DFT results

Within r2SCAN+rVV10, a (111) slab of Li<sub>2</sub>AgSb [F-43m] (remark: may be polar) is found to have an E<sub>surf</sub> of 0.73 J/m^2.
Within r2SCAN+rVV10, a (101) slab of Rb<sub>3</sub>Sc<sub>8</sub>S<sub>12</sub> [C2/m] is found to have an E<sub>surf</sub> of 0.58 J/m^2.
A (011) slab of VSbO<sub>4</sub> [C2/c] was studied in r2SCAN+rVV10, where its E<sub>surf</sub> equals 0.23 J/m^2.
Within r2SCAN+U, a (20-1) slab of Cu<sub>3</sub>Ge<sub>2</sub>Nb<sub>2</sub>O<sub>12</sub> [C2/m] is found to have an E<sub>surf</sub> of 1.11 J/m^2.
Within DFT-r2SCAN, a (10-1) slab of CoCu<sub>4</sub>Ge [P2<sub>1</sub>/m] is found to have an E<sub>surf</sub> of 1.49 J/m^2.
A (01-12) slab of Hf<sub>2</sub>Ru<sub>5</sub>Ga<sub>2</sub> [P3m1] was studied in DFT-r2SCAN, where its E<sub>surf</sub> equals 2.40 J/m^2.
The (21-31) surface of La2Pd12P7 [P-6] was studied in r2SCAN+rVV10, where its E<sub>surf</sub> equals 1.29 J/m^2.
The (011) surface of terbium ruthenium phosphide (TbRu2P) [Pnma] was studied in DFT-r2SCAN, where its E<sub>surf</sub> equals 1.67 J/m^2.
A (100) slab of Cu<sub>3</sub>O<sub>4</sub> [C2/m] was studied in DFT-r2SCAN, where its E<sub>surf</sub> equals 0.25 J/m^2.
A (11-1) slab of Ba<sub>5</sub>Nb<sub>2</sub>O<sub>9</sub>(O<sub>2</sub>) [C2/c] was studied in DFT-r2SCAN, where its E<sub>surf</sub> equals 0.84 J/m^2.
A (111) slab of ScRh<sub>2</sub>Sb [I4/mmm] was studied in DFT-r2SCAN, where its E<sub>surf</sub> equals 1.27 J/m^2.
A (102) slab of chalcopyrite LiGaSe<sub>2</sub> was studied in r2SCAN+rVV10, where its E<sub>surf</sub> equals 0.60 J/m^2.
Within DFT-r2SCAN, a (001) slab of La<sub>4</sub>NiN<sub>2</sub> [Cmcm] is found to have an E<sub>surf</sub> of 0.76 J/m^2.
Within DFT-r2SCAN, a (110) slab of Sc<sub>4</sub>Ru<sub>3</sub>In [P4/mmm] is found to have an E<sub>surf</sub> of 1.75 J/m^2.
Within r2SCAN+rVV10, a (001) slab of Mg<sub>3</sub>ZnO<sub>4</sub> [I4/mmm] is found to have an E<sub>surf</sub> of 1.20 J/m^2.
The (10-10) surface of NiRu3 [P63/mmc] (no spin) was studied in DFT-r2SCAN, where its E<sub>surf</sub> equals 2.81 J/m^2.
The (122) surface of Li2ZnSe2 [Pmn21] was studied in r2SCAN+rVV10, where its E<sub>surf</sub> equals 0.53 J/m^2.
Within DFT-r2SCAN, a (102) slab of Ta<sub>4</sub>NbRe<sub>5</sub> [I4/mmm] is found to have an E<sub>surf</sub> of 3.68 J/m^2.
A (110) slab of Sr<sub>2</sub>As<sub>7</sub>I [P2<sub>1</sub>3] was studied in DFT-r2SCAN, where its E<sub>surf</sub> equals 0.27 J/m^2.
A (100) slab of SrHgCd<sub>2</sub>GeS<sub>6</sub> [Cc] was studied in DFT-r2SCAN, where its E<sub>surf</sub> equals 0.40 J/m^2.
Within DFT-r2SCAN, a (111) slab of Gd<sub>7</sub>Rh<sub>17</sub> [P-43m] is found to have an E<sub>surf</sub> of 1.85 J/m^2.
A (0001) slab of Ta<sub>2</sub>BS<sub>2</sub> [R-3m] was studied in DFT-PBEsol, where its E<sub>surf</sub> equals 0.04 J/m^2.
Within DFT-r2SCAN, a (10-12) slab of AlNbO<sub>3</sub> [P-62m] is found to have an E<sub>surf</sub> of 2.11 J/m^2.
A (110) slab of Si<sub>3</sub>P<sub>4</sub> [I-42m] was studied in DFT-r2SCAN, where its E<sub>surf</sub> equals 0.93 J/m^2.